Simulation summary

Within DFT-HSE06, a neutral Sn vacancy defect (next to 4 Cu) in Sn6InCu3Au2 (space group Cm) (36-atom cell) is found to have a N(E) within ~0.4 eV of E_F of 0.332 states/eV per atom.
Within DFT-r2SCAN, PbZn2AgBa (space group Imm2) is found to have a N(E) within ~0.4 eV of E_F of 0.451 states/eV per atom.
BiSnAu (space group F-43m) was studied in DFT-r2SCAN, where its N(E) within ~0.4 eV of E_F equals 0.376 states/eV per atom.
A neutral Si vacancy in ZrRu2Si2 (space group I4/mmm) (25-atom cell) was studied in DFT-HSE06, where its N(E) within ~0.4 eV of E_F equals 0.357 states/eV per atom.
MgAu6 (space group P4/mmm) was studied in DFT-r2SCAN, where its N(E) within ~0.4 eV of E_F equals 0.266 states/eV per atom.
Fe9YLa2 (space group R-3m) was studied in DFT-PBEsol, where its N(E) within ~0.4 eV of E_F equals 1.065 states/eV per atom, its DOS spin polarization near E_F equals -30.63 % and its maximum local spin moment equals 2.315 μ_B.
A Hf atom occupying an Y lattice site (13-fold site) in ZnCo2Y6 (space group Immm) (1 in 24) was studied in DFT-r2SCAN, where its N(E) within ~0.4 eV of E_F equals 0.955 states/eV per atom.
Within r2SCAN+SOC, Cu2PtPd (space group P4/mmm) (remark: doubtful: the average over energy may be far from the value at the Fermi level itself, and can even change the other way) is found to have a N(E) within ~0.4 eV of E_F of 1.033 states/eV per atom.
Within HSE03, a 2D sheet of Nb2PtS6 is found to have a N(E) within ~0.4 eV of E_F of 0.091 states/eV per atom.
Within DFT-HSE06, a Hg atom occupying a Zn lattice site in Zn2AgAu2Ca (space group P-3m1) (1 in 12) is found to have a N(E) within ~0.4 eV of E_F of 0.318 states/eV per atom.
Sr2Ag4SnGe3 (space group C222) was studied in DFT-HSE06, where its N(E) within ~0.4 eV of E_F equals 0.355 states/eV per atom.
An In atom occupying a Si lattice site in CsCl-type RuSi (1 in 16) was studied in DFT-PBEsol, where its N(E) within ~0.4 eV of E_F equals 0.163 states/eV per atom.
A neutral Ru vacancy defect (site 2 of 3) in IrRu7Si8 (space group Fmmm) (32-atom cell) was studied in r2SCAN+SOC (remark: doubtful), where its N(E) within ~0.4 eV of E_F equals 0.170 states/eV per atom.
An In atom occupying a Mg lattice site (site 2 of 3) in Ag2Mg6Ba (space group P4/mmm) (8.33% In) was studied in DFT-HSE06, where its N(E) within ~0.4 eV of E_F equals 0.417 states/eV per atom.
A neutral Sc vacancy (site 5 of 5) in MgSc14Hf (space group P4/mmm) (32-atom cell) was studied in r2SCAN+SOC, where its N(E) within ~0.4 eV of E_F equals 1.620 states/eV per atom.
InAuCuBi (space group P3m1) was studied in DFT (LDA), where its N(E) within ~0.4 eV of E_F equals 0.378 states/eV per atom.
Within DFT-PBEsol, a Fe atom occupying a Nb lattice site (4-fold site) in Nb3Si2 (space group P4/mbm) (16.7% Fe) is found to have a N(E) within ~0.4 eV of E_F of 0.599 states/eV per atom, a DOS spin polarization near E_F of -13.68 %, a net spin magnetisation per cell of 1.467 μ_B and a maximum local spin moment of 1.587 μ_B.
A Sc atom occupying a Ca lattice site (next to 4 Ag and 4 Zn) in ZnAg2Ca3 (space group P4/mmm) (1 in 12) was studied in DFT-HSE06, where its N(E) within ~0.4 eV of E_F equals 0.564 states/eV per atom.
A Bi atom occupying a Zr lattice site (site 3 of 3) in Zr5Hf3N8 (space group R-3m) (1 in 10) was studied in DFT-r2SCAN, where its N(E) within ~0.4 eV of E_F equals 0.314 states/eV per atom.
Within DFT-r2SCAN, a neutral Y vacancy defect (next to 2 Ga, 6 Rh and 6 Y) in GaRh5Y6 (space group C2/m) (24-atom cell) is found to have a N(E) within ~0.4 eV of E_F of 0.581 states/eV per atom.
Within TM, Al substituting for In in HfAuIn (space group P-6m2) (1 in 12) (remark: doubtful) is found to have a N(E) within ~0.4 eV of E_F of 0.490 states/eV per atom.
Within DFT-r2SCAN, neutral antisite La on the Mg sublattice in AlGa2LaMg (space group I-4m2) (25-atom cell) is found to have a N(E) within ~0.4 eV of E_F of 0.456 states/eV per atom.
Within DFT-HSE06, Ga3NiRh2 (space group P4/mmm) is found to have a N(E) within ~0.4 eV of E_F of 0.303 states/eV per atom.
TaSrBa2O6 (space group P21/c) was studied in DFT-HSE06, where its N(E) within ~0.4 eV of E_F equals 0.584 states/eV per atom.